Computed values

According to RPBE, Ta self-diffusion along the Σ3 (112)[1-10] symmetric tilt grain boundary in bcc Ta (remark: the same calculation in r2SCAN missed its lab check) has a formation energy of the Ta vacancy of 2.52 eV and a formation energy of the Ta self-interstitial of 3.86 eV.